Calculated properties

Q: What does PBEsol give for Ni (Fm-3m) (+2.4% biaxial strain in the (111) plane)?
A: The electronic DOS in a window of about ±0.2 eV centered on the Fermi energy is 1.796 states/eV per atom, the ⟨vF⟩ is 2.694 10⁵ m/s, the spin polarisation in the vicinity of the Fermi level is -79.72 % and the max. atomic spin moment ms is 0.640 μ_B.
As measured, unstrained Ni (fcc, Fm-3m) has an ordered moment of 0.6 μB (for Ni, 0 K, neutron diffraction).

Q: What does rSCAN give for ZrWSe5 (I4mm) (at 3 GPa) (remark: doubtful)?
A: The electronic DOS in a window of about ±0.2 eV centered on the Fermi energy is 0.508 states/eV per atom.